{"compound": "α-cristobalite SiO2(101) with a single-silanol density of 4.9 nm⁻²", "system": "band of the antisymmetric C-H stretch of CH3 bonded to N (the higher in wavenumber of 2 such; 5 modes per cell) at the reacting site before the step O-Mo(NMe2)3* → O-MoH(NMe2)2* + MeN=CH2 (earlier: Mo(NMe2)4 binds at O-H and loses NMe2 as HNMe2), 1.6 nm² cell", "method": "rev-vdW-DF2", "remark": "such values missed their lab check in r2SCAN+rVV10", "intensity-weighted ⟨ν̃_harm⟩ [1/cm]": 3022}